Calculated properties

Ta3W (space group Cmmm), (111) surface, ending in W over Ta by r²SCAN → work function φ 4.55 eV